Q: What does DD-PBE0 give for NaAlSbH (P6_3mc) (cell parameters taken from NaAlAsH)?
A: The theoretical E_g is 1.7 eV.

Task: estimate the HISS result for PbRuTeO6 (P312) (+2% biaxial strain in the (0001) plane, other dimensions held).
Answer: magnetization M 0.2 μB/atom